First-principles data

[LDA] Pt5CdAs [P4/mmm] (remark: doubtful: it includes the strain energy of another functional's geometry): energy of formation = -0.16 eV per atom
[r²SCAN] Pb3Se2Te [C2/c, No. 15]: energy of formation = -0.61 eV per atom
[PBE] Sn2Ge2SeTe3 [Cm, No. 8]: energy of formation = -0.21 eV per atom
[r²SCAN] ZrSi3Ge4 [Cm, No. 8]: energy of formation = 0.00 eV per atom